DFT results

Formula  Space group  Functional  Enthalpy of formation [eV/atom]
Hf4AsGeN2  P-6m2  MACE-MPA-0 (machine-learned potential)  -1.19
ZrTiZn4  Pmmm  HSE06  -0.21